First-principles data

At the r²SCAN ΔSCF on HSE06 geometries level, a Zr atom (bonded to 6 O at 1.94 to 2.37 Å; 2.1 Å from the defect's centre; 0.4 Å into the amorphous ZrO2 from the interface) at an O vacancy (charge +2; 0.5 Å into the amorphous Al2O3 from the interface) in a stack of bilayer of a-ZrO2 on top of a-Al2O3 (remark: atoms' shifts narrowly missed their lab check; one small model of the interface; includes a wider rearrangement of the stack; not converged with the cell's size) shows a core-level Zr 3d binding-energy shift (relative to the same atom without the defect) of 0.39 eV.